Calculated properties

rev-vdW-DF2 run on FrCdCl3 [P63/mmc] finished: electron band mass = 0.37 mₑ
HSE06 run on ordered YSc0.5In0.5N2 [P4/mmm], biaxially strained by +3% in the (001) plane finished: calculated E_g^dir = 0.532 eV, elastic strain energy = 24.75 meV atom⁻¹, mean in-plane stress σ_∥ (positive = tensile) = 9.398 GPa
r²SCAN run on S2SeSnZn2 [P3m1] (remark: without LO-TO splitting) finished: highest optical phonon frequency at Γ = 370 1/cm
MACE-MPA-0 (machine-learned potential) run on RbSnP [R3m] (remark: without LO-TO splitting) finished: highest optical phonon frequency at Γ = 273 1/cm
HSE06 run on OVZr3 [Pm-3m] finished: DOS near E_F (about ±0.2 eV) = 0.550 states/eV per atom, G_Hill = 85.70 GPa, Young's modulus (Voigt–Reuss–Hill average) = 217.5 GPa, second-order elastic constant C11 = 247.2 GPa, second-order elastic constant C12 = 111.6 GPa, second-order elastic constant C44 = 100.2 GPa
r²SCAN run on Al4CuGa2La [P4/mmm] finished: density = 5.048 g/cm3, ⟨d_NN⟩ = 2.601 Å, a = 4.294 Å, unit-cell parameter c = 8.026 Å, average Cu-site bond length (8 nearest neighbors) = 2.529 Å
r2SCAN+D4 run on ordered Rb0.5Na0.5CaP [P4mm] finished: electron band mass = 0.64 mₑ
SCAN run on VSi [P213] finished: DOS near E_F (about ±0.2 eV) = 0.444 states/eV per atom
MACE-MPA-0 (machine-learned potential) run on Ag3K3P2 [R-3m] finished: volume = 27 Å^3/atom
r²SCAN run on Mn2As [P4/nmm], +3% uniaxial strain along [100], other dimensions held finished: ⟨d_NN⟩ = 2.587 Å, shortest center-to-vertex distance in the Mn coordination polyhedron = 2.577 Å, longest Mn bond length in the first coordination shell = 3.502 Å
PET-OMAD-S (machine-learned potential) run on CdClLiSe [R3m] (remark: without LO-TO splitting) finished: highest optical phonon frequency at Γ = 303 1/cm
B1WC run on LuIn2Ga2N5 [Imm2] finished: calculated E_g^dir = 1.734 eV
OFR2 run on O18Se5Te3 [R3] (remark: doubtful: it includes the strain energy of another functional's geometry) finished: formation energy from the elements = -0.6 eV/atom
PBEsol run on AgLaMg4 [P4/mmm] finished: volume = 23 Å^3/atom
optB88-vdW run on AlGaPoS4 [I-4] finished: hole effective mass (harmonic mean over directions) = 0.774 mₑ, G_Hill = 22.34 GPa, Young's modulus (Voigt–Reuss–Hill average) = 53.13 GPa, highest zone-center phonon frequency of the computed cell = 449.9 1/cm, energy relative to the composition-weighted average of PoAl2S4 and PoGa2S4 in their I4/m forms = 2.058 meV atom⁻¹, Poisson's ratio from the Hill-averaged bulk and shear moduli = 0.189
mBEEF run on Al5RuTi2 [Cmmm] (remark: doubtful: it includes the strain energy of another functional's geometry) finished: formation energy from the elements = -0.5 eV/atom
rVV10 run on WTi2S5Te [P3m1] finished: total magnetic moment per atom = 0.0 μB/atom
SCAN+rVV10 run on Br2Cl2InO4Sc3 [Fmm2] (remark: doubtful: it includes the strain energy of another functional's geometry) finished: formation energy from the elements = -2.8 eV/atom
AM05 run on BeS3SeZn3 [R3m] finished: hole effective mass (harmonic mean over directions) = 0.398 mₑ
r²SCAN run on AuCaSbSr [F-43m] finished: volume = 29 Å^3/atom
PET-OMat-S (machine-learned potential) run on ordered Mg0.25Hg0.75Se0.25Te0.5S0.25 [Pm] finished: formation energy from the elements = -0.3 eV/atom
PBEsol run on HfNiRhZn [I-4m2] finished: DOS near E_F (about ±0.2 eV) = 0.345 states/eV per atom, average Fermi velocity = 5.765 10⁵ m/s, G_Hill = 63.16 GPa, Young's modulus (Voigt–Reuss–Hill average) = 170.2 GPa, second-order elastic constant C11 = 225.0 GPa, second-order elastic constant C12 = 156.4 GPa
rVV10 run on In2NSc2 [R-3m] (remark: doubtful: it includes the strain energy of another functional's geometry) finished: formation energy from the elements = -0.9 eV/atom
optB88-vdW run on Ag3Ca2 [Immm], same cell size and shape as Ca2Pd3 finished: DOS near E_F (about ±0.2 eV) = 0.527 states/eV per atom